Calculated properties

## initially bare Mo(110), then modified (added H: 28.6 per nm²), recoil ejection of H from the surface, kick along the outward normal to the H atom, which has 1 H-Mo bond to the surface and is outermost, 0.84 nm² cell at 0 K
r2SCAN molecular dynamics results
remark: this method missed its lab check on differences between elements' cohesive energies; from the kinematics of one elastic head-on hit from behind, so not a sputtering threshold
kinematic minimum of the He ion energy for producing the threshold recoil: 4.30 eV
kinematic minimum of the Ne ion energy for producing the threshold recoil: 15.3 eV
kinematic minimum of the Ar ion energy for producing the threshold recoil: 28.8 eV
kinematic minimum of the Kr ion energy for producing the threshold recoil: 58.8 eV
kinematic minimum of the Xe ion energy for producing the threshold recoil: 91.4 eV
minimum incident electron energy to transfer the threshold recoil energy: 1.27 keV

## V_Si near the SiO$_{2}$/Si$_{0.75}$Ge$_{0.25}$(001) interface (Si$_{0.75}$Ge$_{0.25}$ strain-relaxed), 1.2 Å into the Si0.75Ge0.25 from interface 1, at a site bonded to 1 Ge + 1 O + 2 Si
HISS results
remark: one site in one model; includes a wider rearrangement of the stack; its rebonding leaves an atom further out short of a bond; not converged with the cell's size; the same calculation in HSE06 missed its lab check
energy of the 0/-1 transition level relative to the valence-band edge of Si$_{0.75}$Ge$_{0.25}$: 1.07 eV

## one Ge interstitial in porous carbon-doped oxide (SiCOH) with a methyl-to-Si ratio of 2/3, charge q = +2, E$_{F}$ − E$_{VBM}$ = E$_{g}$/2, mean of the per-cell minimum-energy sites
DD-PBE0 on r2SCAN geometries results
remark: not checked against measurements; the glass is a bond-switching model
solution energy relative to an isolated Ge atom: -0.30 eV

## bare Al(111), F atom (in F4W; bonded to W) of the adsorbed product of the step WF5* → WF4* + F* (earlier: WF6 dissociates at its bond to F), coverage 0.91 per nm²
RPBE ΔSCF on r2SCAN+rVV10 geometries results
remark: not checked against measurements; not fully relaxed in its magnetic state; may be in another magnetic state; the product may have lower forms
F 1s binding energy shift relative to F bonded to W in gas-phase WF$_{6}$ (work function of the adsorbate-free surface added): -4.75 eV

## 2H-AlN, aluminum-site calcium neighboring aluminum-site zirconium (Ca$_{\mathrm{Al}}$–Zr$_{\mathrm{Al}}$), charge -1, spin 1/2, about Cs symmetry, nucleus: Ca with 4 N at 2.19 to 2.26 Å, part of the defect, 3.23 Å from the atom with the most spin
DFT-HSE06 results
⁴³Ca quadrupolar coupling constant C$_{Q}$: -1.30 MHz
electric field gradient asymmetry parameter: 0.57
spin-up minus spin-down electron count in the atom's Voronoi cell: 0.030 electrons
PAW-sphere p spin population of the atom: 0.001 electrons
atomic d spin population ρ$_{d}$ (PAW sphere): 0.016 electrons

## Al2 Au1 (Fm$\bar{3}$m, #225), free-standing [110] nanowire (d = 1.16 nm), wire stoichiometry Al$_{16}$Au$_{9}$, 25 atoms in the 1D unit cell
PBEsol on rescaled r2SCAN geometries results
N(E$_{F}$): 0.468 states/(eV atom)

## Al3 Ru2 (I4/mmm, #139), indium diffusing by the vacancy mechanism, occupying the Al lattice site, associated with a missing Al atom
DFT-r2SCAN results
Bader charge of In in the lowest-energy configuration: 0.45 e
In magnetic moment in the lowest-energy configuration: 0 μ_B
ΔV$_{rel}$ (ground state): 0.7 Å^3
d$_{min}$(In-Ru) in the lowest-energy configuration: 2.65 Å
d$_{min}$(In-Al) in the lowest-energy configuration: 2.89 Å

## monoanion [Zr(C$_{3}$H$_{2}$O$_{4}$)$_{2}$(OH)(H$_{2}$O)$_{2}$]⁻ in water solution, pentagonal bipyramidal, singlet, ligand bound by 4 carboxyl O; ligand, in any protonation state: malonate
B3LYP-D4/C-PCM with no outer waters results
r(O–H) for the most positive H: 0.970 Å
zero point energy E$_{ZP}$: 446.0 kJ mol⁻¹
coordination number of the Zr center: 7

## α-Al2O3 (R-3c), Ge on Al's site next to Hf on Al's site, charge +1, spin 1/2, about C3 symmetry, nucleus: Al with 6 O at 1.81 to 2.03 Å, 3.77 Å from the atom with the most spin, mean of 3 alike
PBEsol on HSE06 geometries results
remark: this charge is never the stable one
quadrupole coupling constant C$_{Q}$(²⁷Al): 3.48 MHz
spin-up minus spin-down electron count in the atom's Voronoi cell: 0.003 electrons

## gaseous Y(EtCp)3, name: tris(ethylcyclopentadienyl)yttrium
binary-encounter-Bethe (BEB) theory on G0W0 levels//ωB97X-D3(BJ) results
remark: not checked against measurements
total ionisation cross section σ$_{ion}$ for 50 eV electrons: 57.5 Å²
total ionisation cross section σ$_{ion}$ for 70 eV electrons: 60.0 Å²
total ionisation cross section σ$_{ion}$ for 100 eV electrons: 57.7 Å²
total ionisation cross section σ$_{ion}$ for 200 eV electrons: 45.0 Å²
total ionisation cross section σ$_{ion}$ for 500 eV electrons: 26.1 Å²
total ionisation cross section σ$_{ion}$ for 1000 eV electrons: 15.7 Å²

## amorphous gallium-zinc oxide (1:2 Ga:Zn), 10 non-hydroxyl O atoms (those within 4 Å of the defect) at interstitial H (charge -1; as a hydroxyl; nearest metals Ga at 2.4 Å, Ga at 2.5 Å, Zn at 2.8 Å, Ga at 2.8 Å and Zn at 3.3 Å)
DFT-r2SCAN results
remark: not checked against measurements; a learned potential made the glass; it may ionize in a larger cell; metals trap two of the electrons, and in HSE06 such forms are almost never as stable as charge +1; includes a lasting rearrangement of the glass; without the cell's charged background, about 0.2 eV higher per unit of positive charge
mean O 1s binding energy shift in the initial-state approximation, relative to the same atoms without the defect: 0.10 eV

## the transition state of the gas-phase ligand exchange WCl6 + GeH4 → WHCl5 + GeH3Cl, singlet path
ωB97X-D3(BJ) results
length of the breaking W–Cl bond: 2.51 Å
bond order (Mayer) of the W–Cl bond undergoing cleavage: 0.76
length of the breaking Ge–H bond: 1.68 Å
bond order (Mayer) of the Ge–H bond undergoing cleavage: 0.38
length of the forming W–H bond: 1.76 Å
Mayer bond order of the forming W-H bond: 0.47

## antipolar orthorhombic Pbca Hf$_{0.5}$Zr$_{0.5}$O$_{2}$, lattice-matched to the polar phase's (011) plane under -3% biaxial strain, own minimum-energy orientation, cation disorder from a single Hf$_{16}$Zr$_{16}$O$_{64}$ SQS
r2SCAN+rVV10 results
cell volume divided by the number of cation sites: 32.27 Å^3
mean biaxial stress (tension positive): -12.5 GPa

## ordered GeSe$_{0.25}$S$_{0.75}$ (P$\bar{1}$, #2), magnesium interstitial (Mg$_{\mathrm{i}}$), ordered compound, μ$_{i}$ set to the pure elements
DFT-HSE06 results
remark: a lower state may be missing; the guest may have taken a host atom's site; not checked against measurements
defect formation energy with E$_{F}$ halfway between the VBM and CBM: 0.02 eV
lowest-formation-energy charge state at midgap: 0.00 e
E$_{f}$(q = 0, E$_{F}$ = E$_{VBM}$): 0.02 eV

## β-Ga$_{2}$O$_{3}$ (C2/m, #12), gallium-site silicon neighboring gallium-site zinc (Si$_{\mathrm{Ga}}$–Zn$_{\mathrm{Ga}}$), charge +1, spin 1/2, on the Ga site with 4 O at a mean 1.84 Å and the Ga site with 4 O at a mean 1.84 Å, about C1 symmetry, nucleus: Ga with 4 O at 1.82 to 1.87 Å, 3.25 Å from the atom with the most spin
DD-PBE0 on HSE06 geometries results
remark: the sign means little, as η is near 1
⁶⁹Ga quadrupolar coupling constant C$_{Q}$: 19.4 MHz

## 4H-SiC (P63mc), F on C's site next to Ti on Si's site, 4H polytype, charge 0, spin 1/2, on the hexagonal site of Si and the quasi-cubic site of C, about Cs symmetry, nucleus: Si with 4 C at 1.87 to 1.90 Å, 3.25 Å from the atom with the most spin, mean of 2 alike
DFT-HSE06 results
spin-up minus spin-down electron count in the atom's Voronoi cell: 0.002 electrons
site-projected net spin of s character (PAW sphere): 0.001 electrons
PAW-sphere p spin population of the atom: 0.001 electrons